HfO2 (space group Pca21), F on O's site next to Zr on Hf's site, charge 0, spin 1/2, on the O site with 3 Hf at a mean 2.10 Å, about C1 symmetry, nucleus: Hf with 7 O at 2.04 to 2.26 Å, 3.48 Å from the atom with the most spin by HSE06 (remark: hardly checked against measurements for such a metal; the electron may be partly the host's own; the isotropic part lacks core polarization) => ¹⁷⁷Hf isotropic hyperfine parameter a_iso 8.07 MHz, dipolar ¹⁷⁷Hf hyperfine coupling constant T (A∥ = a_iso + 2T) -0.24 MHz